DFT results

GaSnO(BO₃) in Pnma, at 600 K by DFT-r2SCAN => intragrain lattice thermal conductivity along a for a grain size of 100 nm 1.7 W/(m K), κ_L along b in a single 100 nm grain 3.0 W/(m K), c-axis κ_ph within one 100 nm crystallite 1.7 W/(m K)
LaScGe₂O₇ in C2, at 600 K by DFT-r2SCAN => intragrain lattice thermal conductivity along a for a grain size of 100 nm 2.0 W/(m K), κ_L along b in a single 100 nm grain 1.4 W/(m K), c-axis κ_ph within one 100 nm crystallite 2.0 W/(m K)